r²SCAN predicts that Ti2SiGe in P-6m2 (-1.6% biaxial strain in the (0001) plane) has a mean atomic volume of 17.2 Å3/atom.